Crystal, Space group, Functional, Remark, Formation energy from the elements [eV/atom]
trigonal Si5Sn, P3m1, DFT-LDA, -, 0.10
tetragonal Au2BrI, P4_2cm, MS2, doubtful: it includes the strain energy of another functional's geometry, -0.05